HSE06 run on C15H15F2N3O4S (space group P-1) finished: theoretical band gap Eg = 2.91 eV
r2SCAN+U+rVV10 run on Cu(OH)F (space group P21/c) finished: theoretical band gap Eg = 2.44 eV
HSE06 run on C15H13NO (space group Cc) finished: theoretical band gap Eg = 3.63 eV
HSE06 run on Tl5AtF8 (space group I-4) finished: theoretical band gap Eg = 3.42 eV
HSE06 run on Ni3Te4Se2 (space group C2/m) finished: theoretical band gap Eg = 0.00 eV
HSE06 run on CrV6Sb3O24 (space group R3) finished: theoretical band gap Eg = 3.46 eV
HSE06 run on RhPdP (space group P4/nmm) finished: theoretical band gap Eg = 0.00 eV
r2SCAN run on LiVFeSi (space group F-43m) finished: theoretical band gap Eg = 0.58 eV
HSE06 run on NiPt8Au2 (space group C2/m) finished: theoretical band gap Eg = 0.00 eV
HSE06 run on C20H17N3 (space group P21) finished: theoretical band gap Eg = 2.27 eV
HSE06 run on C11H10N4O (space group Aea2) finished: theoretical band gap Eg = 4.14 eV
HSE06 run on ThP2N4 (space group C2) finished: theoretical band gap Eg = 3.01 eV
r2SCAN run on Ce(CN2)Br (space group P21/m) finished: theoretical band gap Eg = 1.01 eV
r2SCAN run on Ca2Ir2ZnAl3 (space group Cm) finished: theoretical band gap Eg = 0.00 eV
HSE06 run on C16H14BN6Tl (space group P21) finished: theoretical band gap Eg = 4.00 eV
HSE06 run on CsRbK2V2O7 (space group C2/m) finished: theoretical band gap Eg = 5.07 eV
HSE06 run on CuMg14FeO16 (space group P4/mmm) finished: theoretical band gap Eg = 0.00 eV
r2SCAN run on PdAuSn2 (space group P-3m1) finished: theoretical band gap Eg = 0.00 eV
GW (G0W0 from r2SCAN) run on ZnIn2SeS3 (space group P1) finished: theoretical band gap Eg = 2.71 eV
HSE06 run on C11H18EuI2N4O3 (space group P-1) finished: theoretical band gap Eg = 0.61 eV
r2SCAN+rVV10 run on Cs3Bi7Se12 (space group Cm) finished: theoretical band gap Eg = 0.91 eV
HSE06 run on Rb2TlPaTe4 (space group P2/m) finished: theoretical band gap Eg = 1.21 eV
r2SCAN run on Ti4Cr9 (space group R-3m) finished: theoretical band gap Eg = 0.00 eV
HSE06 run on CrRuO4 (space group I41md) finished: theoretical band gap Eg = 0.70 eV
HSE06 run on NiPd(NH3)4(C2O4)2·4H2O (space group I222) finished: theoretical band gap Eg = 4.96 eV
HSE06 run on Ba3CeScS6 (space group R-3c) finished: theoretical band gap Eg = 2.71 eV
HSE06 run on ordered Cs1.5Rb0.5NaBi (space group P3m1) finished: theoretical band gap Eg = 0.54 eV
HSE06 run on AgHfSi2O7 (space group C2) finished: theoretical band gap Eg = 2.10 eV
HSE06 run on CsRbPaBr6 (space group P-31c) finished: theoretical band gap Eg = 3.38 eV
r2SCAN run on Ba5Pt2In (space group I4/mcm) finished: theoretical band gap Eg = 0.00 eV
HSE06 run on C9H6IN (space group P21/c) finished: theoretical band gap Eg = 3.19 eV
r2SCAN run on SrNiAgGe2 (space group I-4m2) finished: theoretical band gap Eg = 0.00 eV